Simulation summary

[a collision-limit estimate on PBE0-D3(BJ)] gas-phase reaction Bi(hmds)3 → Bi(hmds)2 + hmds, hmds: bis(trimethylsilyl)amido (remark: not checked against measurements): upper-bound log10 k(p→∞) at 200 °C, with k in s⁻¹ = -0.8, upper-bound log10 k(p→∞) at 300 °C, with k in s⁻¹ = 3.6, upper-bound log10 k(p→∞) at 400 °C, with k in s⁻¹ = 6.6
[RPBE//rev-vdW-DF2] reaction SiCl* + H* → HCl* + Si* on Ru/Si-terminated CsCl-type RuSi(110): activation barrier from reactants adsorbed at infinite separation = 1.67 eV
[rev-vdW-DF2] CH₃Cl(ads) on Rh(211) (remark: this method missed its lab check on binding energies): harmonic-oscillator adsorption free energy at 10 Pa, 200 °C = 0.23 eV, harmonic-oscillator adsorption free energy at 10 Pa, 300 °C = 0.44 eV, harmonic-oscillator adsorption free energy at 10 Pa, 400 °C = 0.66 eV
[r2SCAN on r2SCAN+rVV10 geometries] hydroxyl-terminated α-Al₂O₃(0001) at a bridging OH coverage of 15.3 nm⁻², surface O atom (bonded to H and 2 Al, and to Zr of the adsorbate; donating an H bond to O; 0.1 Å above the adsorbate-free surface's top heavy atom; one of 2 alike) beside the adsorbed product of the step O-H* + Zr(NMe2)4 → O-Zr(NMe2)3* + HNMe2, coverage 0.73 per nm² (remark: the product may have lower forms): Q_Bader of O (ground state) = -1.48 e, Bader charge on core-ionised O, counting the hole's positive charge = -0.91 e
[r2SCAN with a full core hole] amorphous indium gallium zinc oxide with an atomic ratio of In:Ga:Zn = 5:1:6, hydroxyl's O at interstitial H (charge +1) (remark: such values missed their lab check; a learned potential made the glass; some sites include a lasting rearrangement of the glass): first-moment (centroid) shift ΔE of the O K-edge absorption versus the same atom in the defect-free host, mean for 16 sites = 0.93 eV, O K-edge absorption centroid shift relative to the same atom without the defect, minimum over 16 sites = 0.62 eV, O K-edge XAS center-of-mass shift relative to the same atom with no defect (top of the range over 16 sites) = 1.57 eV, standard deviation (1σ) of the O K-edge absorption centroid shift over 16 sites = 0.26 eV, defect-induced shift of the O K-edge XANES centroid for the same atom (mean of the 8 sites with 2 In + 1 Zn coordination) = 0.92 eV, defect-induced shift of the O K-edge XANES centroid for the same atom (mean of the 5 sites with 1 In + 2 Zn coordination) = 0.94 eV
[HISS] interstitial H in amorphous InGaZnO4 (cooled at 3 K/ps), mean over samples, Fermi level at the conduction band minimum, against ½H2 (remark: a learned potential made the glass; not checked against measurements): minimum formation energy among the sites for charge +1 = -0.66 eV, ΔE_f(q = -1) at the lowest-energy site, with q = -1 limited to the hydride = 0.38 eV
[rev-vdW-DF2] *HCOOH → *HCOO + *H over Co(0001): O-H separation at the saddle point for the dissociating bond = 1.48 Å, imaginary frequency of the transition state (magnitude, rigid slab) = 747 cm^-1, net Bader charge of the adsorbate at the transition state = -0.52 e, zero-point energy correction to the forward activation energy = -0.20 eV
[r²SCAN] diamond cubic Si, zirconium interstitial, in its lowest form at each charge (remark: the spin is unsure): (+2/+1) charge transition level above the VBM = 0.03 eV, pressure coefficient of ε(+2/+1) − E_V = -13 meV/GPa, pressure coefficient of E_C − ε(+2/+1) = -5 meV/GPa [experiment: Si (Fd-3m): defect level above the valence band = 0.32 eV (single crystal, for Zr, double donor, interstitial, DLTS)]
[ωB97M-V/C-PCM//B3LYP-D4] Si-Si cleavage by HF₂⁻(aq) in silicon modeled as the SiH₃-SiH₃ cluster, 3 further explicit waters, etchant at 1 mol/L, associative path (remark: this method missed its lab check; no saddle was found, so a constrained structure stands in for it; in ωB97M-V/SMD it lies below a neighboring minimum, so is no barrier from that side): ΔG‡ of TS2 (Si–Si scission, 25 °C) measured from the separated reactants = 90.0 kJ mol⁻¹
[r²SCAN] WSi₂ (tungsten silicide) (I4/mmm), free-standing (110) nanofilm (thickness 0.68 nm), 3 atomic layers, with 5.6 F atoms/nm² adsorbed in an ordered layer on the top face, 300 K, current along [1-1-1] (remark: not checked against measurements; magnetic here, unlike the bulk, perhaps spuriously): Sharvin conductance per width G_Sh/W at a Fermi-level offset of -0.2 eV = 4.62 G₀/nm, Sharvin conductance per width G_Sh/W at a Fermi-level offset of -0.1 eV = 4.05 G₀/nm, Sharvin conductance per width G_Sh/W at a Fermi-level offset of +0.1 eV = 4.13 G₀/nm, Sharvin conductance per width G_Sh/W at a Fermi-level offset of +0.2 eV = 3.98 G₀/nm
[PBE0-D3(BJ)//ωB97X-D3(BJ)] Cl-loss channel forming Ga(PH₃)⁻ in DEA to gaseous GaCl(PH₃) (remark: not checked against measurements): thermochemical threshold E_th(0 K) = 4.18 eV
[r2SCAN+rVV10] acetylacetone (enol) adsorbed on bare θ-TaN(0001), ending in Ta, coverage 1.12 per nm², intact (remark: the surface is metastable, as it has a lower form): deformation energy of the surface = 0.25 eV, deformation energy of the adsorbate = 5.13 eV, adsorbate-surface interaction energy relative to the deformed fragments = -9.69 eV, non-local van der Waals contribution to the adsorption energy = -0.74 eV
[r²SCAN] amorphous Ga2O3, O atom (bonded to 3 Ga; 3.50 Å from the defect) at an O vacancy holding two H (charge 0; as two H on metals; the missing O was bonded to 4 Ga; nearest metals Ga at 1.8 Å, Ga at 2.1 Å, Ga at 2.2 Å, Ga at 2.3 Å and Ga at 3.2 Å) (remark: not checked against measurements; a learned potential made the glass; with the core hole its sign may differ): initial-state chemical shift of the O 1s binding energy from its mean in the defect-free film = -0.01 eV, O 1s BE shift (initial state only, same atom, defective minus pristine) = 0.08 eV
[r2SCAN+rVV10] Pca2₁ HfO₂ with 12.5% Y on cation sites, compensated by vacancies on 3.12% of O sites, stress-free, one quasi-random Hf28Y4O62 cell (remark: not checked against measurements): bulk modulus K (VRH) = 212 GPa, G_H = 93 GPa
[a collision-limit estimate on ωB97M-V//PBE0-D3(BJ) with Lindemann falloff] gas-phase reaction CF3CHO → CF3 + HCO (remark: not checked against measurements): log10 of an upper bound on the rate constant in s⁻¹ at 300 °C, in 100 Pa of N₂ = -13.9
[r2SCAN on r2SCAN+rVV10 geometries] gaseous isopropoxodimethylindium (InMe2(OiPr)), C atom (bonded to 3 H and In; one of 2 alike), isolated molecule: Q_Bader of C (ground state) = -0.38 e, Bader charge on core-ionised C, counting the hole's positive charge = -1.20 e, range of initial-state C 1s core-level shifts among like atoms (max − min) = 0.10 eV
[LDA] parallel bilayer of PtSe2 on HfS2 in AbC CaB stacking, sites lettered from the bottom, anions in capitals, strained to a common lattice (remark: not checked against measurements): total energy relative to the AbC AbC-stacked bilayer = 81.60 meV per unit cell, d_int (distance between the layers' facing atomic planes) = 3.514 Å, potential step (top vacuum minus bottom vacuum) = 156.1 mV
[RPBE] AuCu3-type LaSn₃: a = 4.864 Å [experiment: a = 4.768 Å (powder, 293 K, X-ray diffraction)]
[rev-vdW-DF2] SiCl₂(ads) on Cu(111) (remark: this method missed its lab check on binding energies): harmonic-oscillator adsorption free energy at 10 Pa, 200 °C = -0.63 eV, harmonic-oscillator adsorption free energy at 10 Pa, 300 °C = -0.39 eV, harmonic-oscillator adsorption free energy at 10 Pa, 400 °C = -0.15 eV
[r2SCAN+rVV10] polar orthorhombic (Pca21) HfO2 with Mn on 6.25% of the cation sites and compensating vacancies on 3.12% of the O sites, stress-free, one quasi-random Hf30Mn2O62 cell: mass density ρ = 10.099 g cm⁻³, effective IR-active phonon frequency = 307 cm^-1
[optB88-vdW//rev-vdW-DF2] Co(CO)3 adsorbed on Si-terminated CoSi2(111) precovered with 16.1 Si per nm², 1.12 nm² cell (remark: the same calculation in rev-vdW-DF2 missed its lab check on clean surfaces): formation energy w.r.t. Co(s) + CH₄(g) + H₂O(g) + H₂(g) = 4.88 eV
[ωB97M-V//ωB97X-D3(BJ)] gas-phase dissociation InHEt⁻ → InH + C2H5⁻ (remark: not checked against measurements): fragmentation energy at 0 K = 2.46 eV
[HSE06] monoclinic (P21/c) ZrO2 with Gd on 18.8% of the cation sites and compensating vacancies on 4.69% of the O sites, stress-free, one quasi-random Zr26Gd6O61 cell (remark: not checked against measurements): shortest pseudocubic lattice parameter = 5.229 Å, pseudocubic lattice parameter b_pc, with a_pc ≤ b_pc ≤ c_pc = 5.241 Å, longest pseudocubic lattice constant = 5.366 Å
[rev-vdW-DF2] Br atom transfer from adsorbed SiBrCH₃ to the Si-terminated NbSi₂(101̄2) surface, leaving SiCH₃* (remark: the saddle has no imaginary mode on a rigid slab; the surface itself rearranges): Si-Br separation at the saddle point for the dissociating bond = 2.80 Å, net Bader charge of the adsorbate at the transition state = -0.34 e, zero-point energy correction to the forward activation energy = -0.01 eV
[PBEsol on rescaled r2SCAN geometries] intermetallic PtAl₂ (Fm3̄m), bound O–vacancy pair, with the vacancy on the Al site,, O next to 3 Al, one Pt atom moved from its own site to a site of Al (remark: not checked against measurements; a lower, broken-up form of the interstitial isn't counted): ZPE-uncorrected E_bind(O_i–vacancy) with attraction taken as positive = 1.12 eV, O–vacancy binding energy (relative to interstitial O, positive for attraction, with r2SCAN ZPE correction) = 1.12 eV
[r2SCAN+rVV10] Cu2O(100) with 5.6 bridging OH per nm² (a model of copper's native oxide), reaction AlMe2(OiPr) → AlMe(OiPr)* + Me* (AlMe2(OiPr) = isopropoxodimethylaluminium), 1.43 nm² cell: Al–O separation at the saddle point for the bond that forms = 1.75 Å, C–Cu separation at the saddle point for the bond that forms = 1.91 Å, d_TS(Al–C) of the bond cleaved in the reaction = 2.65 Å, lower bound on the imaginary frequency along the reaction coordinate at the transition state = 157 cm^-1
[RPBE + Boltzmann transport] intermetallic PdAl₂ (Fm3̄m) (remark: the same calculation in r2SCAN missed its lab check): phonon-limited electrical resistivity at 295 K = 6.75 μΩ cm, phonon-limited electrical resistivity at 373 K = 8.75 μΩ cm, phonon-limited electrical resistivity at 673 K = 16.2 μΩ cm
[B3LYP-D4/C-PCM] aqueous Ga-P scission with OH⁻ as the etching species (Ga(OH)₂(H₂O)-PH₂ cluster for GaP), 4 further explicit waters, etchant at 1 mol/L, hydrolysis (remark: this method missed its lab check; the vibrations don't confirm a saddle; the metal has fewer neighbors than in many solids, so may react far more easily than its film; the metal may hold too few waters; ωB97M-V's barriers on metals are below measured ones): Gibbs free energy increase at 25 °C between the two points that define the ωB97M-V barrier = 102.5 kJ mol⁻¹
[optB88-vdW//rev-vdW-DF2] BO_ads → B_ads + O_ads on the (321) surface of molybdenum (remark: not checked against measurements): reaction energy at infinite separation of the adsorbed species = 0.08 eV
[r2SCAN+rVV10 on rescaled rev-vdW-DF2 geometries] single O_Si defect in the first atomic layer of Ti₅Si₃(0001) (Si/Ti termination) (remark: the same calculation in rev-vdW-DF2 missed its lab check on pure metals; the slab may have a lower magnetic state; metastable, as the impurity lies lower away from the site): substitution energy of O for Si (O referenced to gas-phase H₂O minus H₂, Si to solid Si) = -1.23 eV, solute segregation energy (zero at the corresponding site 5.1 Å deep, negative where this site is more stable) = -2.64 eV
[transition-state theory on r2SCAN+rVV10] hydroxylated m-ZrO₂(1̄11) slab carrying 4.5 bridging OH per nm², reaction C6H6N* + H2O → aniline + OH* at a full inhibitor layer of aniline (bound by aniline + OH* → C6H6N* + H2O; 2.3 per nm²), 1.33 nm² cell, gas at 10 Pa (remark: this method missed its lab check on layers' densities and losses): log10 of the rate coefficient for desorption of the gaseous product in s⁻¹ at 250 °C = 7.5, log10 γ (γ = reaction probability per collision) at 250 °C = -0.2
[r²SCAN] zinc-blende InP (F-43m), Ga on P's site, net spin 0 μB at charge +4 and 1 μB at charge +3, in a metastable form at charge +3 (remark: it has rearranged away from the named sites; one charge is never the lowest (negative U); such barriers missed their lab check, and real ones can be far lower): E_b,p (classical, CC diagram, q = +3 before capture) = 0.04 eV, Marcus-theory energy barrier to hole capture, initial charge +3 = 0.04 eV